Calculated properties

Q: What does r2SCAN give for LiGa2Al (space group P4/mmm)?
A: The formation enthalpy is -0.15 eV per atom.

Q: What does r2SCAN+rVV10 give for Hf3InN (space group Cmcm)?
A: The magnetic moment is 0.00 Bohr magnetons per atom.

Q: What does DD-r2SCANH with spin-orbit coupling give for Cd2ZnTeO6 (space group R3, #146)?
A: The calculated band gap is 3.60 eV.

Task: estimate the r2SCAN+rVV10 result for NaZrSe2 (space group R-3m, #166).
Answer: width of the transparency window above the lowest plasmon 0.43 eV, hyperbolic bandwidth 1.00 eV, C* 15, perceptual lightness L* 59, red–green coordinate a* -14 and b* value 3